hexagonal TaN [P-6m2], N-site Cd (Cd_{N}), rich limits set by the pure elements or spontaneous vacancies, ignoring other compounds
functional: optB86b-vdW on r2SCAN geometries
remark: not checked against measurements; a structure wasn't relaxed in its final electronic state; may not be converged with the cell's size
defect formation energy of dissolved Cd, Ta-rich chemical potentials, bulk Cd reference: 10.82 eV
defect formation energy of dissolved Cd, N-rich chemical potentials, bulk Cd reference: 13.49 eV

trigonal Ta2C [P-3m1], Ta-site Nb (Nb_{Ta})
functional: r²SCAN
remark: not checked against measurements
heat of solution of niobium (references: bulk Nb and bulk Ta): 0.16 eV

cubic Mo3Si [Pm-3n], Si-site Fe (Fe_{Si})
functional: r²SCAN
remark: not checked against measurements
heat of solution of iron (references: bulk Fe and bulk Si): 1.66 eV

surplus Ir atom in BPSG with three B and two P atoms per 14 Si atoms, charge -1, Fermi level at mid-gap, mean over cells' lowest sites
functional: r2SCAN+rVV10 on r2SCAN geometries
remark: not checked against measurements; the glass is a bond-switching model
insertion energy relative to bulk Ir: 5.11 eV
solution energy (atomic Ir reference): -2.46 eV

cubic Mo3Al [Pm-3n], Al-site Cu (Cu_{Al})
functional: optB86b-vdW on r2SCAN geometries
remark: not checked against measurements
heat of solution of copper (references: bulk Cu and bulk Al): 1.33 eV

Nb2N [P-31m], interstitial In
functional: PBEsol on r2SCAN geometries
remark: not checked against measurements; a lower, disordered structure isn't counted; it pushes an atom of N off its site
heat of solution of In from bulk indium: 8.64 eV

added Al atom in a-As2Se3, charge +1, Fermi level at mid-gap, mean over cells' lowest sites
functional: HSE06 on r2SCAN geometries
remark: not checked against measurements; a learned potential made the glass; the guest binds to a flaw of the glass in some cells
solution energy (atomic Al reference): -4.99 eV

hexagonal Os [P63/mmc], substitutional Sn dopant (Sn_{Os})
functional: RPBE on r2SCAN geometries
remark: not checked against measurements
heat of solution of Sn from bulk tin: 1.97 eV

hexagonal ZrB2 [P6/mmm], Zr-site La (La_{Zr}), rich limits set by the pure elements or spontaneous vacancies, ignoring other compounds
functional: RPBE on r2SCAN geometries
remark: not checked against measurements; may not be converged with the cell's size
defect formation energy of dissolved La, Zr-rich chemical potentials, bulk La reference: 4.06 eV
defect formation energy of dissolved La, B-rich chemical potentials, bulk La reference: 1.07 eV

added Ru atom in a-GeSe, charge -1, Fermi level at mid-gap, mean over cells' lowest sites
functional: HSE06 on r2SCAN geometries
remark: not checked against measurements; a learned potential made the glass; charge or spin leaves the guest in some cells; an electronic state is unsure
solution energy (atomic Ru reference): -5.89 eV

added Ag atom in a-Ta2O5, charge +2, Fermi level at mid-gap, mean over cells' lowest sites
functional: DD-PBE0 on r2SCAN geometries
remark: not checked against measurements; a learned potential made the glass
solution energy (atomic Ag reference): -0.93 eV

added Ru atom in a-La2Hf2O7, charge 0, mean over cells' lowest sites
functional: DD-PBE0 on r2SCAN geometries
remark: not checked against measurements; a learned potential made the glass
solution energy (atomic Ru reference): -2.68 eV

added K atom in a-Ru70Ta30, relaxed from the largest voids, mean over sites
functional: PBEsol on r2SCAN geometries
remark: not checked against measurements; a learned potential made the glass
insertion energy relative to bulk K: 5.14 eV

trigonal Ni2Al3 [P-3m1], Al-site Sn (Sn_{Al}), the lowest of the inequivalent sites, rich limits set by the pure elements or spontaneous vacancies, ignoring other compounds
functional: RPBE on r2SCAN geometries
remark: not checked against measurements
defect formation energy of dissolved Sn, Ni-rich chemical potentials, bulk Sn reference: -0.27 eV
defect formation energy of dissolved Sn, Al-rich chemical potentials, bulk Sn reference: 0.72 eV

Ta [P42/mnm], interstitial S, most stable site, S next to 7 Ta, S taken from S2 gas
functional: r2SCAN+rVV10 on rescaled r2SCAN geometries
remark: not checked against measurements
heat of solution without zero-point correction: -1.41 eV
energy of solution corrected for zero-point vibrations using r2SCAN frequencies: -1.36 eV

added Sn atom in a-Zr2Al2O7, charge 0, mean over cells' lowest sites
functional: PBEsol on r2SCAN geometries
remark: not checked against measurements; a learned potential made the glass; charge or spin leaves the guest in some cells
insertion energy relative to bulk Sn: 2.63 eV
solution energy (atomic Sn reference): -0.94 eV